F_O in amorphous In-Ga oxide (In:Ga = 1:1), O site, first coordination shell in the undefected structure: 3 Ga at 1.85, 1.88, 2.04 Å
functional: HSE06 (relaxed in HSE06)
remark: a learned potential made the glass; not checked against measurements; one site in one model; includes a lasting rearrangement of the glass
energy of reaction of ½F2 with the oxygen vacancy of charge 0 to give a filled site of charge +1 (Fermi level at the bottom of the conduction band, negative if energetically favourable): -4.70 eV
energy of reaction of ½F2 with the oxygen vacancy of charge +2 to give a filled site of charge +1 (Fermi level at the bottom of the conduction band, negative if energetically favourable): -4.53 eV

N_O in low-density a-InGaZnO4 (5.24 g/cm³), at the oxygen site bound to gallium at 1.81 and 1.86 Å and to zinc at 2.00 Å before defect formation
functional: hybrid DFT (HSE06)
remark: a learned potential made the glass; not checked against measurements, and a related check on crystals missed; one site in one model
energy of reaction of ½N2 with the oxygen vacancy of charge 0 to give a filled site of charge -1 (Fermi level at the bottom of the conduction band, negative if energetically favourable): 1.03 eV
energy of reaction of ½N2 with the oxygen vacancy of charge +2 to give a filled site of charge -1 (Fermi level at the bottom of the conduction band, negative if energetically favourable): -0.19 eV

Cl_O in amorphous In-Ga oxide (In:Ga = 3:1), on a fourfold-coordinated O site with Ga (1.84, 1.98 Å) and In (2.24, 2.43 Å) neighbors in the defect-free host
functional: hybrid DFT (HSE06)
remark: a learned potential made the glass; not checked against measurements; one site in one model; includes a lasting rearrangement of the glass
energy of reaction of ½Cl2 with the oxygen vacancy of charge 0 to give a filled site of charge +1 (Fermi level at the bottom of the conduction band, negative if energetically favourable): -1.89 eV
energy of reaction of ½Cl2 with the oxygen vacancy of charge +2 to give a filled site of charge +1 (Fermi level at the bottom of the conduction band, negative if energetically favourable): -0.88 eV

F_O in amorphous Ga-Zn oxide (Ga:Zn = 1:1), at the oxygen site bound to gallium at 1.83 and 1.88 Å and to zinc at 1.99 Å before defect formation
functional: DD-PBE0
remark: a learned potential made the glass; not checked against measurements; one site in one model
energy of reaction of ½F2 with the oxygen vacancy of charge 0 to give a filled site of charge +1 (Fermi level at the bottom of the conduction band, negative if energetically favourable): -3.51 eV
energy of reaction of ½F2 with the oxygen vacancy of charge +2 to give a filled site of charge +1 (Fermi level at the bottom of the conduction band, negative if energetically favourable): -5.90 eV

a-InGaZnO (In:Ga:Zn = 1:3:6) with one O atom replaced by F, O site with d(O–Ga) = 1.93 Å and d(O–Zn) = 1.96, 1.99, 2.05 Å in the defect-free cell
functional: DFT (r2SCAN)
remark: a learned potential made the glass; not checked against measurements; one site in one model
energy of reaction of ½F2 with the oxygen vacancy of charge 0 to give a filled site of charge +1 (Fermi level at the bottom of the conduction band, negative if energetically favourable): -4.69 eV
energy of reaction of ½F2 with the oxygen vacancy of charge +2 to give a filled site of charge +1 (Fermi level at the bottom of the conduction band, negative if energetically favourable): -4.06 eV

N on O's site in amorphous In-Zn oxide (In:Zn = 1:3), at an O site originally bonded to Zn at 1.95 Å, Zn at 2.00 Å, Zn at 2.03 Å, In at 2.05 Å
functional: HISS
remark: a learned potential made the glass; not checked against measurements, and a related check on crystals missed; one site in one model
energy of reaction of ½N2 with the oxygen vacancy of charge 0 to give a filled site of charge -1 (Fermi level at the bottom of the conduction band, negative if energetically favourable): 0.00 eV
energy of reaction of ½N2 with the oxygen vacancy of charge +2 to give a filled site of charge -1 (Fermi level at the bottom of the conduction band, negative if energetically favourable): -0.91 eV

Cl_O in amorphous Ga-Zn oxide (Ga:Zn = 1:2), O site with d(O–Ga) = 1.89 Å and d(O–Zn) = 1.96, 2.01, 2.02 Å in the defect-free cell
functional: HISS
remark: a learned potential made the glass; not checked against measurements; one site in one model
energy of reaction of ½Cl2 with the oxygen vacancy of charge 0 to give a filled site of charge +1 (Fermi level at the bottom of the conduction band, negative if energetically favourable): -1.78 eV
energy of reaction of ½Cl2 with the oxygen vacancy of charge +2 to give a filled site of charge +1 (Fermi level at the bottom of the conduction band, negative if energetically favourable): -2.95 eV

N on O's site in amorphous In-Zn oxide (In:Zn = 2:1), at an O site originally bonded to In at 2.05 Å, In at 2.11 Å, In at 2.13 Å
functional: DFT (r2SCAN)
remark: a learned potential made the glass; not checked against measurements, and a related check on crystals missed; one site in one model
energy of reaction of ½N2 with the oxygen vacancy of charge 0 to give a filled site of charge -1 (Fermi level at the bottom of the conduction band, negative if energetically favourable): 1.11 eV
energy of reaction of ½N2 with the oxygen vacancy of charge +2 to give a filled site of charge -1 (Fermi level at the bottom of the conduction band, negative if energetically favourable): 1.55 eV

F_O in amorphous Ga-Zn oxide (Ga:Zn = 1:5), at the oxygen site bound to zinc at 1.88 and 1.90 Å and to gallium at 1.98 Å before defect formation
functional: DFT (r2SCAN)
remark: a learned potential made the glass; not checked against measurements; one site in one model
energy of reaction of ½F2 with the oxygen vacancy of charge 0 to give a filled site of charge +1 (Fermi level at the bottom of the conduction band, negative if energetically favourable): -4.40 eV
energy of reaction of ½F2 with the oxygen vacancy of charge +2 to give a filled site of charge +1 (Fermi level at the bottom of the conduction band, negative if energetically favourable): -4.58 eV

F on O's site in amorphous In-Ga-Zn oxide (In:Ga:Zn = 1:2:1), at an O site originally bonded to Zn at 1.93 Å, Zn at 1.94 Å, Zn at 2.01 Å, Ga at 2.02 Å
functional: HSE06 (relaxed in HSE06)
remark: a learned potential made the glass; not checked against measurements; one site in one model
energy of reaction of ½F2 with the oxygen vacancy of charge 0 to give a filled site of charge +1 (Fermi level at the bottom of the conduction band, negative if energetically favourable): -4.59 eV
energy of reaction of ½F2 with the oxygen vacancy of charge +2 to give a filled site of charge +1 (Fermi level at the bottom of the conduction band, negative if energetically favourable): -4.44 eV

a-InGaZnO (In:Ga:Zn = 3:1:1) with one O atom replaced by N, at an O site with original In–O bond lengths of 2.10, 2.18, 2.23 and 2.40 Å
functional: HSE06 (relaxed in HSE06)
remark: a learned potential made the glass; not checked against measurements, and a related check on crystals missed; one site in one model
energy of reaction of ½N2 with the oxygen vacancy of charge 0 to give a filled site of charge -1 (Fermi level at the bottom of the conduction band, negative if energetically favourable): 0.08 eV
energy of reaction of ½N2 with the oxygen vacancy of charge +2 to give a filled site of charge -1 (Fermi level at the bottom of the conduction band, negative if energetically favourable): 0.46 eV

a-InGaZnO (In:Ga:Zn = 3:1:2) with one O atom replaced by F, O site with Ga–O = 1.90 Å and In–O = 2.04, 2.20 Å before defect formation
functional: DD-PBE0
remark: a learned potential made the glass; not checked against measurements; one site in one model
energy of reaction of ½F2 with the oxygen vacancy of charge 0 to give a filled site of charge +1 (Fermi level at the bottom of the conduction band, negative if energetically favourable): -4.17 eV
energy of reaction of ½F2 with the oxygen vacancy of charge +2 to give a filled site of charge +1 (Fermi level at the bottom of the conduction band, negative if energetically favourable): -4.35 eV

N_O in amorphous In-Zn oxide (In:Zn = 5:1), O site with Zn–O = 1.93 Å and In–O = 2.10, 2.14 Å before defect formation
functional: hybrid DFT (HSE06)
remark: a learned potential made the glass; not checked against measurements, and a related check on crystals missed; one site in one model
energy of reaction of ½N2 with the oxygen vacancy of charge 0 to give a filled site of charge -1 (Fermi level at the bottom of the conduction band, negative if energetically favourable): 1.31 eV
energy of reaction of ½N2 with the oxygen vacancy of charge +2 to give a filled site of charge -1 (Fermi level at the bottom of the conduction band, negative if energetically favourable): 2.75 eV

a-InGaZnO (In:Ga:Zn = 5:1:6) with one O atom replaced by F, original local environment of the O site: 2 Zn at 1.99 and 2.12 Å, 2 In at 2.05 and 2.31 Å
functional: HSE06 (relaxed in HSE06)
remark: a learned potential made the glass; not checked against measurements; one site in one model
energy of reaction of ½F2 with the oxygen vacancy of charge 0 to give a filled site of charge +1 (Fermi level at the bottom of the conduction band, negative if energetically favourable): -4.36 eV
energy of reaction of ½F2 with the oxygen vacancy of charge +2 to give a filled site of charge +1 (Fermi level at the bottom of the conduction band, negative if energetically favourable): -4.90 eV

F_O in amorphous In-Zn oxide (In:Zn = 1:2), site average
functional: HSE06 (relaxed in HSE06)
remark: a learned potential made the glass; not checked against measurements; the sites that gave a value needn't be typical
energy of reaction of ½F2 with the oxygen vacancy of charge 0 to give a filled site of charge +1 (Fermi level at the bottom of the conduction band, negative if energetically favourable): -4.34 eV

N on O's site in amorphous In-Ga-Zn oxide (In:Ga:Zn = 1:3:2), at an O site originally bonded to Ga at 1.89 Å, Zn at 1.99 Å, Zn at 1.99 Å, Zn at 2.00 Å
functional: DD-PBE0
remark: a learned potential made the glass; not checked against measurements, and a related check on crystals missed; one site in one model
energy of reaction of ½N2 with the oxygen vacancy of charge 0 to give a filled site of charge -1 (Fermi level at the bottom of the conduction band, negative if energetically favourable): -0.53 eV
energy of reaction of ½N2 with the oxygen vacancy of charge +2 to give a filled site of charge -1 (Fermi level at the bottom of the conduction band, negative if energetically favourable): -1.08 eV

a-InGaZnO (In:Ga:Zn = 1:1:4) with one O atom replaced by F, at an O site with original Zn–O bond lengths of 1.99, 2.03, 2.04 and 2.09 Å
functional: DFT (r2SCAN)
remark: a learned potential made the glass; not checked against measurements; one site in one model
energy of reaction of ½F2 with the oxygen vacancy of charge 0 to give a filled site of charge +1 (Fermi level at the bottom of the conduction band, negative if energetically favourable): -5.04 eV
energy of reaction of ½F2 with the oxygen vacancy of charge +2 to give a filled site of charge +1 (Fermi level at the bottom of the conduction band, negative if energetically favourable): -4.88 eV

F on O's site in amorphous In-Zn oxide (In:Zn = 1:5), at an O site originally bonded to Zn at 1.96 Å, Zn at 1.98 Å, Zn at 2.00 Å, In at 2.23 Å
functional: HISS
remark: a learned potential made the glass; not checked against measurements; one site in one model
energy of reaction of ½F2 with the oxygen vacancy of charge 0 to give a filled site of charge +1 (Fermi level at the bottom of the conduction band, negative if energetically favourable): -4.65 eV
energy of reaction of ½F2 with the oxygen vacancy of charge +2 to give a filled site of charge +1 (Fermi level at the bottom of the conduction band, negative if energetically favourable): -5.37 eV

a-InGaZnO (In:Ga:Zn = 3:2:1) with one O atom replaced by F, on a fourfold-coordinated O site with Ga (1.85, 1.97 Å) and In (2.25, 2.63 Å) neighbors in the defect-free host
functional: DD-PBE0
remark: a learned potential made the glass; not checked against measurements; one site in one model
energy of reaction of ½F2 with the oxygen vacancy of charge 0 to give a filled site of charge +1 (Fermi level at the bottom of the conduction band, negative if energetically favourable): -3.83 eV
energy of reaction of ½F2 with the oxygen vacancy of charge +2 to give a filled site of charge +1 (Fermi level at the bottom of the conduction band, negative if energetically favourable): -4.31 eV

a-InGaZnO (In:Ga:Zn = 10:1:1) with one O atom replaced by Cl, site average
functional: HSE06 (relaxed in HSE06)
remark: a learned potential made the glass; not checked against measurements; the sites that gave a value needn't be typical
energy of reaction of ½Cl2 with the oxygen vacancy of charge 0 to give a filled site of charge +1 (Fermi level at the bottom of the conduction band, negative if energetically favourable): -1.73 eV
energy of reaction of ½Cl2 with the oxygen vacancy of charge +2 to give a filled site of charge +1 (Fermi level at the bottom of the conduction band, negative if energetically favourable): -1.42 eV

F on O's site in amorphous In2O3, at an O site originally bonded to In at 2.09 Å, In at 2.14 Å, In at 2.21 Å, In at 2.27 Å
functional: DD-PBE0
remark: a learned potential made the glass; not checked against measurements; one site in one model
energy of reaction of ½F2 with the oxygen vacancy of charge 0 to give a filled site of charge +1 (Fermi level at the bottom of the conduction band, negative if energetically favourable): -4.51 eV
energy of reaction of ½F2 with the oxygen vacancy of charge +2 to give a filled site of charge +1 (Fermi level at the bottom of the conduction band, negative if energetically favourable): -4.46 eV

N_O in amorphous In-Ga oxide (In:Ga = 1:5), at the oxygen site bound to gallium at 1.85 and 1.86 Å and to indium at 2.18 Å before defect formation
functional: HSE06 (relaxed in HSE06)
remark: a learned potential made the glass; not checked against measurements, and a related check on crystals missed; one site in one model
energy of reaction of ½N2 with the oxygen vacancy of charge 0 to give a filled site of charge -1 (Fermi level at the bottom of the conduction band, negative if energetically favourable): 0.22 eV
energy of reaction of ½N2 with the oxygen vacancy of charge +2 to give a filled site of charge -1 (Fermi level at the bottom of the conduction band, negative if energetically favourable): -1.61 eV

F on O's site in amorphous In-Ga oxide (In:Ga = 1:2), at an O site originally bonded to Ga at 1.81 Å, Ga at 1.86 Å, In at 2.06 Å
functional: HISS
remark: a learned potential made the glass; not checked against measurements; one site in one model
energy of reaction of ½F2 with the oxygen vacancy of charge 0 to give a filled site of charge +1 (Fermi level at the bottom of the conduction band, negative if energetically favourable): -3.67 eV
energy of reaction of ½F2 with the oxygen vacancy of charge +2 to give a filled site of charge +1 (Fermi level at the bottom of the conduction band, negative if energetically favourable): -5.55 eV

N_O in amorphous In-Ga oxide (In:Ga = 2:1), at the oxygen site bound to gallium at 1.92 and 1.94 Å and to indium at 2.06 Å before defect formation
functional: DFT (r2SCAN)
remark: a learned potential made the glass; not checked against measurements, and a related check on crystals missed; one site in one model; in a larger cell the conduction band may take its electrons
energy of reaction of ½N2 with the oxygen vacancy of charge 0 to give a filled site of charge -1 (Fermi level at the bottom of the conduction band, negative if energetically favourable): 1.23 eV
energy of reaction of ½N2 with the oxygen vacancy of charge +2 to give a filled site of charge -1 (Fermi level at the bottom of the conduction band, negative if energetically favourable): 2.69 eV